Simulation summary

B1 MgO, rhenium at the magnesium position (Re_{Mg}), overall spin moment 1 μB when the defect charge is 0, 0 μB when it is -1 by DD-r2SCAN (remark: such barriers missed their lab check, and real ones can be far lower) -> classical capture barrier from the configuration-coordinate curves (electron capture at charge 0) 0.08 eV, Marcus capture barrier (electron capture at charge 0) 0.08 eV